Calculations on the (010) surface of CsNC [Amm2, no. 38] (film thickness 8.6 Å) with HSE06 yield an electron affinity (EA) of 0.73 eV.

Calculations on the (001) surface of rock salt silver monochloride (film thickness 22.2 Å) with MACE-MPA-0 (machine-learned potential) yield a specific surface energy of 0.14 J/m2.